Calculated properties

compound  symmetry  case  method  result
Ca2Rh2In7Sn  P1  close pair  HSE12s  DOS near EF (about ±0.4 eV) 0.209 states/eV per atom
SrPd₂Bi  Pmmn  -  GGA-PBEsol  DOS near EF (about ±0.4 eV) 0.498 states/eV per atom
C15 NbCo2  Fd-3m  Lu substituting for Nb, 1 in 8  r²SCAN  DOS spin polarization near EF -7.20 %; highest spin magnetic moment among all atomic sites 1.591 Bohr magnetons
Hf5Ga2C3  C2/m  neutral C vacancy (site 1 of 2), 30-atom cell, from the pure elements  GGA-PBEsol  defect formation energy 3.36 eV
NaAuS₂O₈  P2₁/c  neutral S interstitial (Sᵢ), 48-atom simulation cell, with respect to the elemental phases  HSE  defect formation energy 2.01 eV
MgYAlGe2  P3m1  (11-20) surface, 8.5 Å film  HISS  ionization energy 4.09 eV
alpha-V2O5  Pmmn  As substituting for O (1-fold site), 1 in 20  HLE17  total magnetic moment per cell 4.979 Bohr magnetons; highest spin magnetic moment among all atomic sites 1.313 Bohr magnetons
Pd3In2S2  R-3m  neutral In vacancy (6-fold site), 28-atom cell, from the pure elements  r²SCAN  defect formation energy 1.53 eV